MgLaLuO4 (Aem2, no. 39), at 6 GPa by SCAN (remark: doubtful) => hole effective mass (harmonic mean over directions) 1.801 m₀
Ca2HgO2I2 (C2/m, no. 12) by MS2 (remark: doubtful) => hole effective mass (harmonic mean over directions) 0.875 m₀
wolframite InTaO4, +2% biaxial strain in the (010) plane, other dimensions held by PBEsol (remark: doubtful) => hole effective mass (harmonic mean over directions) 2.078 m₀
SnZnSSe (P3m1, no. 156), +1% biaxial strain in the (0001) plane by LAK => hole effective mass (harmonic mean over directions) 0.446 m₀
NaCaP (F-43m, no. 216) by PBEsol+D3 (remark: doubtful) => hole effective mass (harmonic mean over directions) 3.256 m₀
SnGeSi4N8 (Pm, no. 6) by r²SCAN => hole effective mass (harmonic mean over directions) 1.389 m₀
SrMg2Sb2O8 (R-3, no. 148), +1.5% biaxial strain in the (0001) plane by r²SCAN => hole effective mass (harmonic mean over directions) 2.834 m₀, strain energy 3.253 meV/atom, mean in-plane normal stress in the tension-positive convention 2.750 GPa
CuFeBr2I2 (P1, no. 1), +2% biaxial strain in the (001) plane, other dimensions held by r2SCAN+rVV10 (remark: doubtful) => hole effective mass (harmonic mean over directions) 1.758 m₀
SO2Cl2 (Fdd2, no. 43), at 4 GPa by rev-vdW-DF2 (remark: doubtful: it relaxed to a cell whose proportions differ from the given one's by over 8%) => hole effective mass (harmonic mean over directions) 2.304 m₀
Al8N2AsP3Sb2 (C2, no. 5) by LDA => hole effective mass (harmonic mean over directions) 0.799 m₀
RaAgSF (P4/nmm, no. 129), +3% uniaxial strain along [001] by r²SCAN => hole effective mass (harmonic mean over directions) 0.826 m₀, strain energy 2.322 meV/atom, uniaxial stress (tension positive) 1.236 GPa
Li2SrO2 (P-3m1, no. 164) by r²SCAN => hole effective mass (harmonic mean over directions) 1.124 m₀